Simulation summary

Calculations on tetragonal NaCu2VSe4 [P-42m] with r2SCAN + SOC yield a valence-band spin-splitting energy of 0.00 meV and a magnitude of the conduction-band spin splitting of 0.00 meV. Calculations on Ca2AcSbO6 [Pc] with r2SCAN + SOC yield a valence-band spin-splitting energy of 31 meV and a magnitude of the conduction-band spin splitting of 0.00 meV. Calculations on monoclinic LiGaAs2O7 [C2] with r2SCAN + SOC yield a valence-band spin-splitting energy of 0.00 meV and a magnitude of the conduction-band spin splitting of 0.00 meV. Calculations on rhombohedral NaAg2AlF6 [R-3] with r2SCAN + SOC yield a valence-band spin-splitting energy of 0.00 meV, a coefficient α of the SOC-induced valence-band spin splitting of 0.00 eV Å, a magnitude of the conduction-band spin splitting of 0.00 meV and a k-linear conduction-band spin-splitting coefficient of 0.00 eV Å. With r2SCAN + SOC, we obtain for orthorhombic Na2AuSb [Cmcm] a valence-band spin-splitting energy of 0.00 meV, a coefficient α of the SOC-induced valence-band spin splitting of 0.00 eV Å, a magnitude of the conduction-band spin splitting of 0.00 meV and a k-linear conduction-band spin-splitting coefficient of 0.00 eV Å. With r2SCAN + SOC, we obtain for monoclinic KLiPbSe2 [C2/m] a valence-band spin-splitting energy of 0.00 meV, a coefficient α of the SOC-induced valence-band spin splitting of 0.00 eV Å, a magnitude of the conduction-band spin splitting of 0.00 meV and a k-linear conduction-band spin-splitting coefficient of 0.00 eV Å. With r2SCAN + SOC, we obtain for monoclinic C7H4AgNO2S2 [P2_1/c] a valence-band spin-splitting energy of 0.00 meV, a coefficient α of the SOC-induced valence-band spin splitting of 0.00 eV Å, a magnitude of the conduction-band spin splitting of 0.00 meV and a k-linear conduction-band spin-splitting coefficient of 0.00 eV Å. With r2SCAN + SOC, we obtain for Rb2CeAg2Te4 [C2/m] a valence-band spin-splitting energy of 0.00 meV, a coefficient α of the SOC-induced valence-band spin splitting of 0.00 eV Å, a magnitude of the conduction-band spin splitting of 0.00 meV and a k-linear conduction-band spin-splitting coefficient of 0.00 eV Å.